monoclinic Ga₂Se₃S₂ (#8)
functional: HSE06+D3(BJ)
hole effective mass (harmonic mean over directions): 0.320 mₑ
maximum zone-centre phonon frequency ω_max of the modelled cell: 360.4 cm^-1

orthorhombic MgCaZn₃Te₅ (#44)
functional: DFT-r2SCAN
hole effective mass (harmonic mean over directions): 0.754 mₑ

SrCu2SiSe2Te2 (C2)
functional: DFT-r2SCAN
hole effective mass (harmonic mean over directions): 1.422 mₑ

monoclinic Li₂HfBr₂I₄ (#12)
functional: DFT-PBEsol
remark: doubtful
hole effective mass (harmonic mean over directions): 1.505 mₑ

rhombohedral Li₃NbSe₃Te (#160)
functional: DFT-PBEsol
remark: doubtful
hole effective mass (harmonic mean over directions): 1.425 mₑ

monoclinic ordered ZrS₁.₅Se₀.₅ (#6)
functional: rev-vdW-DF2
hole effective mass (harmonic mean over directions): 0.416 mₑ

monoclinic LuSbO₄ (#13)
functional: DFT-r2SCAN
remark: doubtful
hole effective mass (harmonic mean over directions): 2.757 mₑ

LiInS2 (I41/amd)
functional: MS2
remark: doubtful
hole effective mass (harmonic mean over directions): 0.690 mₑ

rhombohedral KSr₂InBr₆ (#146)
functional: r2SCAN+SOC
hole effective mass (harmonic mean over directions): 5.619 mₑ

tetragonal ordered Mg₀.₂Cd₀.₈S (#119)
functional: DFT (LDA)
hole effective mass (harmonic mean over directions): 0.336 mₑ

AuCdAlS3 (Cm)
functional: r2SCAN+SOC
remark: doubtful
hole effective mass (harmonic mean over directions): 0.397 mₑ

monoclinic CdZrGeO₅ (#15)
functional: DFT-PBEsol
hole effective mass (harmonic mean over directions): 2.816 mₑ

monoclinic Ca₂SnPb₃Te₆ (#5)
functional: vdW-DF3-opt1
hole effective mass (harmonic mean over directions): 0.151 mₑ

RbCdClBr2 (P21/m)
functional: LAK
remark: doubtful
hole effective mass (harmonic mean over directions): 3.374 mₑ

trigonal AgTlGeBr₆ (#149)
functional: r2SCAN+SOC
hole effective mass (harmonic mean over directions): 0.840 mₑ

cubic NaAg₃SnSe₄ (#215)
functional: SCAN
hole effective mass (harmonic mean over directions): 0.435 mₑ

cubic K₂SCl₆ (#225)
functional: AK13
hole effective mass (harmonic mean over directions): 2.722 mₑ

Sr3Ca3SnS8 (R-3m)
functional: DFT-r2SCAN
hole effective mass (harmonic mean over directions): 0.638 mₑ

monoclinic Ca₆Si₂SO (#12)
functional: DFT (LDA)
hole effective mass (harmonic mean over directions): 0.169 mₑ
polycrystalline shear modulus in the Voigt-Reuss-Hill approximation: 25.04 GPa
Young's modulus E in the Hill approximation: 65.55 GPa
maximum zone-centre phonon frequency ω_max of the modelled cell: 375.0 cm^-1
Poisson's ratio (Voigt–Reuss–Hill average): 0.309
longitudinal sound velocity v_l (polycrystalline): 6.006 km s⁻¹

Al2CS (P-4m2)
functional: TASK
hole effective mass (harmonic mean over directions): 0.540 mₑ

Cs3Au2Cl (Immm)
functional: DFT-PBEsol
hole effective mass (harmonic mean over directions): 0.768 mₑ
polycrystalline shear modulus in the Voigt-Reuss-Hill approximation: 5.14 GPa
Young's modulus E in the Hill approximation: 13.41 GPa
Poisson's ratio (Voigt–Reuss–Hill average): 0.304
longitudinal sound velocity v_l (polycrystalline): 1.867 km s⁻¹

monoclinic CsRbNa₂BrCl₃ (#8)
functional: PBEsol+D3(BJ)
remark: doubtful
hole effective mass (harmonic mean over directions): 1.364 mₑ

rhombohedral Be₂Zn₃STe₄ (#160)
functional: DFT-PBEsol
hole effective mass (harmonic mean over directions): 0.255 mₑ
polycrystalline shear modulus in the Voigt-Reuss-Hill approximation: 23.65 GPa
Young's modulus E in the Hill approximation: 62.27 GPa
elastic modulus C11: 83.68 GPa
elastic modulus C12: 46.33 GPa

tetragonal KRb₃Mg₄Bi₄ (#107)
functional: DFT-r2SCAN
remark: doubtful
hole effective mass (harmonic mean over directions): 0.456 mₑ

monoclinic Li₂AgPSeS₃ (#8)
functional: DFT-PBEsol
hole effective mass (harmonic mean over directions): 1.061 mₑ
polycrystalline shear modulus in the Voigt-Reuss-Hill approximation: 13.26 GPa
Young's modulus E in the Hill approximation: 35.86 GPa
maximum zone-centre phonon frequency ω_max of the modelled cell: 520.8 cm^-1
energy of mixing ΔE_mix (reference states: Li₂AgPS₄ and Li₂AgPSe₄, both in space group I4̄2m): 1.573 meV per atom
Poisson's ratio (Voigt–Reuss–Hill average): 0.352

BaCaBeN2 (Cmcm)
functional: MVS
hole effective mass (harmonic mean over directions): 0.710 mₑ

trigonal Mg₃Cd₃SeTe₅ (#156)
functional: DFT-PBEsol
hole effective mass (harmonic mean over directions): 0.293 mₑ
polycrystalline shear modulus in the Voigt-Reuss-Hill approximation: 12.61 GPa
Young's modulus E in the Hill approximation: 34.21 GPa
elastic modulus C11: 58.18 GPa
elastic modulus C12: 33.26 GPa

monoclinic Sc₅GaN₆ (#10)
functional: DFT-PBEsol
remark: doubtful: the gap is so narrow that the bands may be inverted
hole effective mass (harmonic mean over directions): 0.359 mₑ

cubic Ba₂ZrPbO₆ (#225)
functional: r2SCAN+rVV10
remark: doubtful
hole effective mass (harmonic mean over directions): 1.283 mₑ

monoclinic Na₄LiInO₄ (#5)
functional: DFT-PBEsol
remark: doubtful
hole effective mass (harmonic mean over directions): 1.904 mₑ

monoclinic CuAg₂C₃N₃Se₂S (#8)
functional: r2SCAN+D4
hole effective mass (harmonic mean over directions): 0.670 mₑ

tetragonal HfPtO₄ (#109)
functional: vdW-DF-C09
hole effective mass (harmonic mean over directions): 1.511 mₑ